Simulation summary

Formula  System  Theory  Remark  Electron affinity [eV]
Ge$_{2}$Bi$_{2}$S$_{5}$  ultrathin sheet, using the Ge$_{2}$Bi$_{2}$Se$_{5}$ cell parameters  DFT (LDA)  -  5.80
cadmium diiodide  ultrathin sheet  DFT-r2SCAN  -  3.77
Bi$_{2}$O$_{2}$ClBr  ultrathin sheet, -1% in-plane biaxial strain  DFT (LDA)  -  5.15
ScSbSe3  sheet  DFT (LDA)  doubtful  5.40
ScGeBiTe$_{4}$  ultrathin sheet, +3% in-plane biaxial strain  DFT-PBEsol  doubtful  5.05
Sb4SSeTe4  2D slab, -1% uniaxial strain along a shortest lattice vector  DFT-PBEsol  doubtful  4.06
TiSn3Se8  sheet  DFT-r2SCAN  -  5.89
SnMoS$_{4}$  ultrathin sheet, +0.8% in-plane biaxial strain  HSE12s  -  5.99